1. amorphous SiO2 with 4.1 OH per nm², band of the antisymmetric C-H stretch of CH3 bonded to N (the lower in wavenumber of 2 such; 2 modes per cell) at the reacting site before the step O-H* + (O)2Hf(C5H5)(NMe2)* → (O)3Hf(C5H5)* + HNMe2 (earlier: HfCp(NMe2)3 binds at O-H and loses NMe2 as HNMe2, then the grafted group loses NMe2 as HNMe2 to another O-H), 1.5 nm² cell: PBEsol (remark: not checked against measurements; one small patch, and a learned potential made the glass; rough, from few k-points) infrared band strength per cell, summed over the two in-plane axes 4.8 km/mol